Calculated properties

SrScAgTe3 (space group Cmcm)
functional: r2SCAN
θD from elastic constants: 180.2 K

monoclinic SnO2 (space group C2/m, no. 12)
functional: r2SCAN
θD from elastic constants: 421.9 K
experiment: SnO2 (P42/mnm): Debye temperature 570 K

orthorhombic BaSrZr2O6 (space group Pmm2, no. 25)
functional: PBEsol
θD from elastic constants: 513.9 K

orthorhombic RhCu5 (space group Amm2, no. 38)
functional: PET-OMat-S (machine-learned potential)
θD from elastic constants: 333.9 K

Ga5Al3Sb5As3 (space group Pm)
functional: PET-OMat-S (machine-learned potential)
θD from elastic constants: 262.9 K